HISS predicts that the platinum–sulfur complex (Pt$_{Si}$–S$_{Si}$) in diamond cubic Si (spin-polarized, total moment 1 μB at charge state -1 and 0 μB at charge state -2, not the lowest-energy structure but a metastable one at charge state -1) (remark: it has rearranged away from the named sites; one charge is never the lowest (negative U); such values missed their lab check) has an emission bandwidth at 0 K for electron capture by a center of charge -1 of 0.15 eV and an emission FWHM at 0 K for hole capture in charge state -2 of 0.06 eV.